Calculated properties

According to PBEsol on HSE06 geometries, a Na–Mg defect pair (Naᵢ–Mg_Si) in low quartz (SiO₂) (0 charge state, S = 1/2, symmetry close to C1) has a total magnesium spin population of -0.01 electrons, a total sodium spin population of 0.00 electrons, a total oxygen spin population of 1.00 electrons and a total silicon spin population of 0.01 electrons.